1. Mn2Pt5Zn (space group P4/mmm): r²SCAN hyperbolic bandwidth 0.00 eV, chroma √(a*² + b*²) 1, L* value 82, redness (a*) 1, b* -1, minimum plasma frequency over polarization directions 4.77 eV
2. TiTa6Mo5 (space group No. 65): r2SCAN+rVV10 hyperbolic bandwidth 0.00 eV, chroma √(a*² + b*²) 3, L* value 76, redness (a*) 3, b* 0.0, minimum plasma frequency over polarization directions 4.96 eV
3. Mg3Au2Hg (space group No. 123): r²SCAN hyperbolic bandwidth 0.00 eV, chroma √(a*² + b*²) 0.1, L* value 96, redness (a*) 0.00, b* 0.0, minimum plasma frequency over polarization directions 8.41 eV
4. TaCo3Ga2 (space group P-3m1): r²SCAN hyperbolic bandwidth 0.00 eV, chroma √(a*² + b*²) 1, L* value 75.2, redness (a*) 1, b* -1, minimum plasma frequency over polarization directions 2.06 eV
5. Ti5Os (space group No. 12): r²SCAN hyperbolic bandwidth 0.00 eV, chroma √(a*² + b*²) 1, L* value 78, redness (a*) -1, b* 0.0, minimum plasma frequency over polarization directions 2.76 eV
6. CdI2-type ZrTe2: r²SCAN hyperbolic bandwidth 0.07 eV, chroma √(a*² + b*²) 17, L* value 66, redness (a*) 12, b* 13, minimum plasma frequency over polarization directions 1.46 eV
7. TmZn3 (space group No. 62): r²SCAN hyperbolic bandwidth 0.00 eV, chroma √(a*² + b*²) 2, L* value 79.3, redness (a*) 2, b* 0.0, minimum plasma frequency over polarization directions 3.29 eV
8. Rh2MnPb (space group No. 225): r²SCAN hyperbolic bandwidth 0.00 eV, chroma √(a*² + b*²) 4, L* value 74, redness (a*) 2, b* 4, minimum plasma frequency over polarization directions 4.68 eV
9. Zr5Sn3B (space group No. 193): r²SCAN hyperbolic bandwidth 0.00 eV, chroma √(a*² + b*²) 4, L* value 77, redness (a*) -3, b* 3, minimum plasma frequency over polarization directions 1.90 eV
10. Ta3Mo (space group No. 71): r²SCAN hyperbolic bandwidth 0.00 eV, chroma √(a*² + b*²) 2, L* value 76.8, redness (a*) 2, b* 0.0, minimum plasma frequency over polarization directions 5.36 eV
11. Mn3Fe2Si3 (space group No. 193): r²SCAN hyperbolic bandwidth 0.00 eV, chroma √(a*² + b*²) 2, L* value 76.9, redness (a*) 1, b* 2, minimum plasma frequency over polarization directions 2.67 eV
12. YTh3 (space group No. 12): r2SCAN+rVV10 hyperbolic bandwidth 0.00 eV, chroma √(a*² + b*²) 2, L* value 89, redness (a*) 0.00, b* -2, minimum plasma frequency over polarization directions 4.77 eV